First-principles data

AuBiSn [P3m1, No. 156], (11-20) slab, thickness t = 4.2 Å | HSE06 | calculated electronic band gap: 0.00 eV
AgAl [Fd-3m], (001) surface, 8.0 Å film | HISS | calculated electronic band gap: 0.00 eV
As₃Ge₂Mg₂P [C2, No. 5], germanium-site indium (In_{Ge}), sublattice concentration 1/8 | HSE06 | calculated largest energy gap near the Fermi level: 1.621 eV | calculated ε(lowest unoccupied) − ε(highest occupied): 0.000 eV
Al₂AsBP₂ [P3m1, No. 156], (11-20) slab, thickness t = 7.4 Å | LDA (remark: doubtful: it includes the strain energy of another functional's geometry) | surface energy: 0.96 J/m²